formula & symmetry & functional & K0 [GPa] \\
\hline
AlGeSe3 & P-31m, trigonal & r2SCAN & 26 \\
Ca2ScO3 & Immm, orthorhombic & r2SCAN & 138 \\
TiSn2O6 & P42/mnm, tetragonal & r²SCAN+rVV10 & 222 \\
Lu5Pd2Bi & I4/mcm, tetragonal & r2SCAN & 73 \\
Re2Fe7 & P-3m1 & r2SCAN & 220 \\
HfMoSi & Pnma, orthorhombic & r2SCAN & 197 \\
Pb2Pa2O7 & Fd-3m, cubic & r2SCAN & 115 \\
RbCu2(SO4)2(OH)·H2O & Cm, monoclinic & r2SCAN & 42 \\